Computed values

We ran DFT (PBEsol) on a neutral Se vacancy (site 3 of 3) in La4CSe3 in P2/c (32-atom cell, from the pure elements) and found that its defect formation energy is 4.51 eV. When tetragonal InPd2Tm2 in P4/mbm, No. 127 is calculated with DFT (PBEsol), the energy of formation is -0.78 eV per atom. We ran DFT (r2SCAN) on scheelite-type ReNaO4 and found that its volume is 13.7 Å³ per atom. When a neutral Mo vacancy in TaVMoC2 in R3m (35-atom cell) is calculated with DFT (r2SCAN), the mean outward shift of the defect site's first shell of neighbours is -0.006 Å and the largest shift of a host atom is 0.065 Å. When the (11-20) surface of V4InC2As in P-6m2 (4.5 Å film) is calculated with HISS (remark: doubtful: it includes the strain energy of another functional's geometry), the surface energy is 2.18 J/m². We ran DD-r2SCANH on monoclinic Ti2HfSiO8 in P2/m, No. 10 and found that its theoretical widest gap near the Fermi level is 3.787 eV and its theoretical gap between filled and empty levels is 3.787 eV. When a rhombohedral W4C3(11-20) slab in R-3m, No. 166 (6.0 Å film) is calculated with DFT (r2SCAN), the work function is 4.52 eV. We ran DFT (PBEsol) on B_{i}^0 in tetragonal Pd9MnTi2 in P4/mmm, No. 123 (48-atom cell) and found that its density of states within about 0.4 eV of the Fermi level is 0.389 states/eV per atom, its spin polarisation near the Fermi level is 21.48 %, its net spin moment of the cell is 17.29 μB and its largest spin moment on one atom is 3.981 μB. We ran DFT (r2SCAN) on Va_{I}^0 in rhombohedral Pb2AsI in R3m, No. 160 (28-atom cell) and found that its mean outward shift of the defect site's first shell of neighbours is -0.067 Å and its largest shift of a host atom is 0.194 Å. When Va_{Rh}^0 (6-fold site) in tetragonal Rh5AgSe8 in I-4m2, No. 119 (28-atom cell, from the pure elements) is calculated with hybrid DFT (HSE06) (remark: doubtful: it includes the strain energy of another functional's geometry), the defect formation energy is 3.02 eV. We ran DFT (r2SCAN) on SnGe2C3Si2 in P1 and found that its mean distance from C to its 4 nearest neighbours is 2.046 Å. We ran hybrid DFT (HSE06) on an orthorhombic NiW2B2(0 1 0) slab in Immm, No. 71 (4.5 Å film) (remark: doubtful) and found that its theoretical band gap is 0.46 eV. When Va_{Hg}^0 (site 2 of 2) in rhombohedral Hg2Cd4SSe5 in R3, No. 146 (24-atom cell) is calculated with DFT (r2SCAN) (remark: doubtful: the moment doesn't fit the electron count, so bands are partly filled on this k-mesh), the net spin moment of the cell is 1.478 μB and the largest spin moment on one atom is 0.214 μB. We ran DFT (r2SCAN) on NaAg2AsO4 in I-42m and found that its theoretical widest gap near the Fermi level is 0.993 eV and its theoretical gap between filled and empty levels is 0.993 eV. When the (100) surface of Li2HgSiSe4 in I-42m (11.4 Å film) is calculated with hybrid DFT (HSE06), the mean distance to the nearest neighbour is 2.360 Å, the distance between the film's outermost nuclei is 11.26 Å and the shortest distance between two atoms is 2.235 Å. When triclinic Ni4Br5Cl3 in P1, No. 1 is calculated with r2SCAN+rVV10, the density is 4.578 g/cm³, the mean distance to the nearest neighbour is 2.250 Å, the lattice constant a is 6.792 Å, the lattice constant b is 6.896 Å, the lattice constant c is 7.210 Å and the mean distance from Cl to its 2 nearest neighbours is 2.194 Å. We ran TM on tetragonal SnZrMg in P4/nmm, No. 129 and found that its density of states within about 0.2 eV of the Fermi level is 0.476 states/eV per atom. We ran DFT (PBEsol) on a tetragonal CuPd2V(1 1 0) slab in P4/mmm, No. 123 (3.8 Å film) and found that its surface energy is 2.13 J/m². When rhombohedral Bi3In3Se7S in R3m, No. 160 is calculated with PET-OMAD-S (machine-learned potential), the energy of formation is -0.38 eV per atom. When a monoclinic RhNb(0 1 0) slab in P21/m, No. 11 (6.8 Å film) is calculated with HSE03, the work function is 4.55 eV. When tetragonal GaZr4Si in I422, No. 97 is calculated with DFT (PBEsol), the density of states within about 0.4 eV of the Fermi level is 0.829 states/eV per atom. When an orthorhombic Cu5Pd(1 0 0) slab in Cmmm, No. 65 (7.3 Å film) is calculated with MEAM (force field), the surface energy is 1.46 J/m². We ran hybrid DFT (HSE06) on Sc substituting for Al (site 2 of 2) in D022 NbAl3 in I4/mmm (1 in 27) (remark: doubtful: it includes the strain energy of another functional's geometry) and found that its substitution energy is 1.19 eV. We ran DFT (PBEsol) on Cr_{In} in rhombohedral ZnGaInO4 in R3m, No. 160 (1 in 4) and found that its net spin moment of the cell is 3 μB and its largest spin moment on one atom is 2.577 μB.